Simulation summary

the aqueous cleavage of the Si-C bond of SiF3-CH(SiH3)2 (a cluster model of SiC or SiCO) by water, 3 further explicit waters, in pure water, an alternative to the lowest path found, associative path | r2SCAN-D4/SMD//B3LYP-D4 (remark: this method missed its lab check) | ΔG‡(25 °C, largest rise from reactants or any earlier minimum) 133.5 kJ/mol
aqueous reaction Si(NH2)2(OH)-NHSiH3 + HF + HCl (Si–N cleavage, silicon nitride cluster model), with 3 extra water molecules treated explicitly, 1 mol L⁻¹ preassembled etchant, via an associative pathway | ωB97M-V/C-PCM//B3LYP-D4 (remark: this method missed its lab check; probably overstates the barrier, as another protonated group would leave first; ωB97M-V's Si-N barriers are far below those from measured etch rates) | ΔG‡(25 °C, largest rise from reactants or any earlier minimum) 42.2 kJ/mol | log10(k_Eyring/s⁻¹) per bond at 25 °C with 1 mol/L pre-associated etchant 5.4
the aqueous cleavage of the B-F bond of [B(OH)F2-F]⁻ by water, 3 further explicit waters, in pure water, dissociative path | LC-ωPBE-D3(BJ)/SMD//B3LYP-D4 (remark: this method missed its lab check; rough, as its top isn't a saddle) | ΔG‡(25 °C, largest rise from reactants or any earlier minimum) 95.2 kJ/mol | log10 of the per-bond transition state theory rate in s⁻¹ at 25 °C in pure H2O -3.9
aqueous cleavage of the Al-O bond of Al(OH)2(H2O)-OSi(OH)3 (a cluster model of a silicate of Al) by HO2⁻ (keeping its O-O bond), extra explicit waters: 3, etchant: 1 M, path: new group binds to the metal first | LC-ωPBE-D3(BJ)/SMD//B3LYP-D4 (remark: this method missed its lab check; the metal has fewer neighbors than in many solids, so may react far more easily than its film; the metal may hold too few waters; ωB97M-V's barriers on metals are below measured ones; forms with a further bridge, which can be much lower, were left out) | ΔG‡(25 °C, largest rise from reactants or any earlier minimum) 67.3 kJ/mol | common logarithm of the transition-state theory (TST) rate per bond per second in 1 molar etchant at 25 °C 1.0
the aqueous cleavage of the Si-N bond of Si(OH)F2-NHSiH3 (a cluster model of silicon nitride) by HF with H3O⁺, 3 further explicit waters, etchant at 1 mol/L, its parts already together, associative path | LC-ωPBE-D3(BJ)/SMD//B3LYP-D4 (remark: this method missed its lab check; ωB97M-V's Si-N barriers are far below those from measured etch rates) | ΔG‡(25 °C, largest rise from reactants or any earlier minimum) 52.8 kJ/mol | log10(k_Eyring/s⁻¹) per bond at 25 °C with 1 mol/L pre-associated etchant 3.5
HCl-induced Si–Si bond scission in the silicon model cluster Si(OH)3–SiH3 in the aqueous phase, 3 extra explicit H2O, [preassociated etchant] = 1 M, associative alternative to the lowest-energy path found | DLPNO-CCSD(T)/CBS//B3LYP-D4 plus ωB97M-V/SMD solvation (remark: this method missed its lab check) | ΔG‡(25 °C, largest rise from reactants or any earlier minimum) 132.5 kJ/mol
oxidation of the Si–H bond in the SiGeSn cluster model Si(SiH3)(SnH3)(OH)–H by H2O2 in aqueous solution, oxidation by a one-step mechanism, 1 mol dm⁻³ etchant, 3 explicit water molecules added | PBE0-D3(BJ)/SMD//B3LYP-D4 (remark: this method missed its lab check; B3LYP-D4 and ωB97M-V disagree, so the saddle may be misplaced; a lower path may exist) | ΔG‡(25 °C, largest rise from reactants or any earlier minimum) 123.4 kJ/mol | common logarithm of the transition-state theory (TST) rate per bond per second in 1 molar etchant at 25 °C -8.8
aqueous Ge–N bond cleavage by H2O2 (O–O bond intact) in the Ge(OH)3-NH2 cluster model of an oxidized germanium nitride surface, 1 M etchant, 3 more waters treated explicitly, associative channel, distinct from the lowest-lying path found | ωB97M-V/SMD//B3LYP-D4 (remark: this method missed its lab check) | ΔG‡(25 °C, largest rise from reactants or any earlier minimum) 54.7 kJ/mol